Simulation summary

Compound  System  Method  Remark  Shortest Cl_ads–Y_surf bond distance [Å]  Shortest Si_ads–O_surf bond distance [Å]  O-H(surf)···Cl hydrogen bond length (shortest, H···Cl) [Å]  Largest Δd(Si-Cl) on adsorption [Å]  Largest Δd(Si-H) on adsorption [Å]
SiHCl3 on the hydroxylated (111) surface of cubic bixbyite Y2O3, 3.1 bridging OH nm⁻²  adsorbed as the whole molecule, 0.52 per square nanometre  r²SCAN+rVV10  at best metastable, as a reacted form is lower in r2SCAN+rVV10  2.83  1.63  2.31  0.344  -0.003